With PBEsol ΔSCF on r²SCAN geometries, we obtain for a Ga vacancy in monoclinic Ga1 In1 O4 Zn1 (P2/m) (Ga and Zn ordered in rows, charge -3, atom: Zn with 5 O at 1.96 to 2.09 Å, 3.0 Å from the defect) (remark: such values missed their lab check, which had only other elements) a change in zinc 2p binding energy from its perfect-crystal value of -1.27 eV.

With r²SCAN ΔSCF, we obtain for a Zn atom (neighbours O at 1.95, 1.97, 1.98 and 2.00 Å; nearest metal Zn at 2.64 Å) in a-InGaZnO (In:Ga:Zn = 1:1:2) (quenched sample no. 6, free of defects) (remark: not checked against measurements; a learned potential made the glass) a Zn 2p XPS binding energy shift vs. the mean over Zn atoms in the defect-free film of -0.29 eV.

Calculations on the Nb–Zn complex (Nb_Sn–Zn_Sn) in rutile SnO₂ (charge -1, atom: Zn with 6 O at 2.04 to 2.32 Å, part of the defect) with PBEsol ΔSCF on r²SCAN geometries (remark: such values missed their lab check, which had only other elements) yield a Zn 2p BE shift referenced to the zinc-on-tin defect with charge -2 of 0.90 eV.

With LAK ΔSCF on r²SCAN geometries, we obtain for a Zn atom (neighbours O at 1.89, 1.91 and 2.06 Å; H at 1.66 Å; nearest metal In at 2.88 Å; 1.66 Å from the defect) at an O vacancy holding one H (charge -1; as H on metal; the missing O was bonded to 3 In and 1 Zn; nearest metals Ga at 1.6 Å, In at 1.7 Å, In at 2.4 Å, Zn at 3.0 Å and In at 3.6 Å) in amorphous In-Ga-Zn oxide (In:Ga:Zn = 2:1:1) (remark: not checked against measurements; a learned potential made the glass; metals trap two of the electrons, and in HSE06 such forms are almost never as stable as charge +1; without the cell's charged background, about 0.2 eV higher per unit of positive charge) a Zn 2p XPS binding energy shift vs. the mean over Zn atoms in the defect-free film of 0.00 eV.

Calculations on a Zn atom (neighbours O at 1.97, 1.97, 2.03 and 2.06 Å; nearest metal In at 3.07 Å) in a-InGaZnO (In:Ga:Zn = 1:1:4) (quenched sample no. 2, free of defects) with LAK ΔSCF on r²SCAN geometries (remark: not checked against measurements; a learned potential made the glass) yield a Zn 2p XPS binding energy shift vs. the mean over Zn atoms in the defect-free film of 0.20 eV.

Calculations on a Zn atom (neighbours O at 1.95, 1.95, 1.98 and 1.99 Å; nearest metal Zn at 2.75 Å; 3.22 Å from the defect) at an O vacancy (charge +2; the missing O was bonded to 1 In, 2 Ga and 1 Zn; nearest metals In at 2.2 Å, Ga at 2.2 Å, Ga at 2.4 Å, Zn at 3.1 Å and Ga at 3.2 Å) in amorphous In-Ga-Zn oxide (In:Ga:Zn = 4:2:3) with r²SCAN ΔSCF (remark: not checked against measurements; a learned potential made the glass; the structure isn't a minimum in HSE06; without the cell's charged background, about 0.2 eV higher per unit of positive charge) yield a Zn 2p XPS binding energy shift vs. the mean over Zn atoms in the defect-free film of -0.22 eV.

Calculations on a Zn atom (bonded to 4 O at 1.90 to 2.05 Å; 2.4 Å from the defect's centre; 3.8 Å into the amorphous InGaZnO4 from the interface) at interstitial H (charge +1; 6.0 Å into the amorphous InGaZnO4 from the interface) in a stack of amorphous SiO₂ film on amorphous InGaZnO₄ with r²SCAN ΔSCF on HSE06 geometries (remark: atoms' shifts narrowly missed their lab check; one small model of the interface) yield a ΔBE(Zn 2p) vs. the interior mean of defect-free amorphous InGaZnO₄ of 0.37 eV.

With HSE06 ΔSCF on r²SCAN geometries, we obtain for a Zn atom (with a share of the trapped electrons; neighbours O at 1.93, 1.95 and 2.08 Å; nearest metal Zn at 2.44 Å; 1.69 Å from the defect) at an O vacancy holding one H (charge -1; as H on metal; the missing O was bonded to 4 Zn; nearest metals Zn at 1.3 Å, Zn at 1.7 Å, Zn at 1.7 Å, Zn at 2.8 Å and In at 3.3 Å) in amorphous In-Zn-O with In:Zn = 1:3 (remark: not checked against measurements; a learned potential made the glass; it may ionize in a larger cell; metals trap two of the electrons, and in HSE06 such forms are almost never as stable as charge +1; includes a lasting rearrangement of the glass; without the cell's charged background, about 0.2 eV higher per unit of positive charge) a Zn 2p XPS binding energy shift vs. the mean over Zn atoms in the defect-free film of -0.33 eV.

Calculations on a Zn atom (with a share of the trapped electrons; neighbours O at 1.99, 2.06 and 2.14 Å; nearest metal Zn at 2.50 Å; 1.78 Å from the defect) at an O vacancy (charge 0; the missing O was bonded to 1 In, 1 Ga and 2 Zn; nearest metals Zn at 1.6 Å, Ga at 1.8 Å, Zn at 1.8 Å, In at 2.9 Å and Zn at 3.4 Å) in a-InGaZnO (In:Ga:Zn = 2:1:2) with HSE06 ΔSCF on r²SCAN geometries (remark: not checked against measurements; a learned potential made the glass) yield a Zn 2p XPS binding energy shift vs. the mean over Zn atoms in the defect-free film of 0.00 eV.

With HSE06 ΔSCF on r²SCAN geometries, we obtain for vanadium at the Zn position in wurtzite ZnO (charge +3, atom: Zn with 4 O at 1.92 to 2.23 Å, 3.3 Å from the defect) (remark: such values missed their lab check, which had only other elements) a change in zinc 2p binding energy from its perfect-crystal value of 1.57 eV.

With r²SCAN ΔSCF, we obtain for a Zn atom (neighbours O at 1.89, 1.93, 1.95 and 2.08 Å; nearest metal Zn at 3.10 Å; 2.47 Å from the defect) at interstitial H (charge +1; as a hydroxyl; nearest metals Zn at 2.5 Å, Zn at 2.6 Å, Ga at 2.7 Å, In at 2.7 Å and In at 2.9 Å) in a-InGaZnO (In:Ga:Zn = 2:2:1) (remark: not checked against measurements; a learned potential made the glass; without the cell's charged background, about 0.2 eV higher per unit of positive charge) a Zn 2p XPS binding energy shift vs. the mean over Zn atoms in the defect-free film of -0.27 eV.

With r²SCAN ΔSCF, we obtain for a Zn atom (neighbours O at 1.92, 1.96, 2.00 and 2.27 Å; nearest metal Zn at 2.83 Å) in amorphous In-Ga-Zn oxide (In:Ga:Zn = 1:3:6) (defect-free, quenched sample 1) (remark: not checked against measurements; a learned potential made the glass) a Zn 2p XPS binding energy shift vs. the mean over Zn atoms in the defect-free film of 0.60 eV.

With HSE06 ΔSCF on r²SCAN geometries, we obtain for a Zn atom (with a share of the trapped electrons; neighbours O at 1.94, 1.96 and 2.12 Å; nearest metal In at 2.57 Å; 2.65 Å from the defect) at interstitial H (charge -1; as a hydroxyl; nearest metals Ga at 2.5 Å, Ga at 2.6 Å, Zn at 2.6 Å, In at 2.8 Å and Ga at 2.8 Å) in a-InGaZnO (In:Ga:Zn = 1:2:1) (remark: not checked against measurements; a learned potential made the glass; it may ionize in a larger cell; metals trap two of the electrons, and in HSE06 such forms are almost never as stable as charge +1; without the cell's charged background, about 0.2 eV higher per unit of positive charge) a Zn 2p XPS binding energy shift vs. the mean over Zn atoms in the defect-free film of -0.72 eV.

Calculations on a Zn atom (with a share of the trapped electrons; neighbours O at 1.98, 2.02 and 2.09 Å; nearest metal In at 2.64 Å; 2.36 Å from the defect) at interstitial H (charge -1; as a hydroxyl; nearest metals Zn at 2.4 Å, Zn at 2.5 Å, In at 2.5 Å, In at 2.9 Å and In at 3.3 Å) in a-InGaZnO (In:Ga:Zn = 5:1:3) with r²SCAN ΔSCF (remark: not checked against measurements; a learned potential made the glass; it may ionize in a larger cell; metals trap two of the electrons, and in HSE06 such forms are almost never as stable as charge +1; includes a lasting rearrangement of the glass; without the cell's charged background, about 0.2 eV higher per unit of positive charge) yield a Zn 2p XPS binding energy shift vs. the mean over Zn atoms in the defect-free film of -0.04 eV.

Calculations on a Zn atom (with a share of the trapped electrons; neighbours O at 1.88, 2.01 and 2.14 Å; nearest metal Ga at 2.44 Å; 1.4 Å from the defect) at an O vacancy (charge 0; the missing O was bonded to 1 Ga and 3 Zn; nearest metals Zn at 1.4 Å, Ga at 1.6 Å, Zn at 2.0 Å, Zn at 2.0 Å and Ga at 3.1 Å) in a-InGaZnO (In:Ga:Zn = 1:3:2) with r²SCAN ΔSCF (remark: not checked against measurements; a learned potential made the glass) yield a Zn 2p XPS binding energy shift vs. the mean over Zn atoms in the defect-free film of -0.07 eV.

Calculations on a Zn atom (bonded to 4 O at 1.89 to 2.14 Å; 2.4 Å from the defect's centre; 6.8 Å into the amorphous InGaZnO4 from the interface) at an O vacancy (charge +2; 6.5 Å into the amorphous InGaZnO4 from the interface) in a stack of amorphous HfO2 on amorphous InGaZnO4 with HSE06 ΔSCF (remark: atoms' shifts narrowly missed their lab check; one small model of the interface) yield a Zn 2p binding energy shift with respect to the same atom without the defect of 1.02 eV.

With r²SCAN ΔSCF, we obtain for a Zn atom (neighbours O at 2.03, 2.06, 2.08, 2.11 and 2.26 Å; nearest metal Zn at 2.98 Å) in amorphous Ga-Zn-O with Ga:Zn = 2:1 (quenched sample no. 2, free of defects) (remark: not checked against measurements; a learned potential made the glass) a Zn 2p XPS binding energy shift vs. the mean over Zn atoms in the defect-free film of -0.13 eV.

Calculations on a Zn atom (neighbours O at 1.94, 1.97, 2.07 and 2.42 Å; H at 1.64 Å; nearest metal Zn at 2.93 Å; 1.64 Å from the defect) at an O vacancy holding one H (charge +1; as H on metal; the missing O was bonded to 1 In and 3 Zn; nearest metals Zn at 1.8 Å, In at 2.1 Å, Zn at 2.4 Å, Zn at 2.4 Å and In at 3.6 Å) in a-InGaZnO (In:Ga:Zn = 5:1:6) with r²SCAN ΔSCF (remark: not checked against measurements; a learned potential made the glass; without the cell's charged background, about 0.2 eV higher per unit of positive charge) yield a Zn 2p XPS binding energy shift vs. the mean over Zn atoms in the defect-free film of 0.07 eV.

Calculations on a Zn atom (neighbours O at 1.91, 1.92, 1.96 and 2.02 Å; nearest metal In at 3.08 Å) in a-InGaZnO (In:Ga:Zn = 3:1:2) (quenched sample no. 5, free of defects) with HSE06 ΔSCF on r²SCAN geometries (remark: not checked against measurements; a learned potential made the glass) yield a Zn 2p XPS binding energy shift vs. the mean over Zn atoms in the defect-free film of -0.28 eV.

With HSE06 ΔSCF on r²SCAN geometries, we obtain for a Zn atom (neighbours O at 1.91, 1.96, 2.04 and 2.06 Å; nearest metal In at 3.02 Å; 2.45 Å from the defect) at interstitial H (charge +1; as a hydroxyl; nearest metals Zn at 2.4 Å, Zn at 2.5 Å, In at 2.6 Å, In at 2.7 Å and In at 2.9 Å) in amorphous In-Zn-O with In:Zn = 2:1 (remark: not checked against measurements; a learned potential made the glass; without the cell's charged background, about 0.2 eV higher per unit of positive charge) a Zn 2p XPS binding energy shift vs. the mean over Zn atoms in the defect-free film of 0.47 eV.

Calculations on a metal with a share of the trapped electrons at an O vacancy (charge 0) in amorphous Ga-Zn-O with Ga:Zn = 1:1 with LAK ΔSCF on r²SCAN geometries (remark: not checked against measurements; a learned potential made the glass) yield a shift in Zn 2p core-electron binding energy (ΔCEBE) from the Zn average of the film without defects, maximum of 5 zinc sites of 0.40 eV and a 1σ spread of the Zn 2p core-level binding-energy shift over 5 sites where that atom is Zn of 0.27 eV.

With r²SCAN ΔSCF, we obtain for a Zn atom (neighbours O at 1.89, 1.90, 1.98 and 2.16 Å; nearest metal Zn at 3.00 Å) in a-InGaZnO (In:Ga:Zn = 2:1:3) (quenched sample no. 1, free of defects) (remark: not checked against measurements; a learned potential made the glass) a Zn 2p XPS binding energy shift vs. the mean over Zn atoms in the defect-free film of -0.04 eV.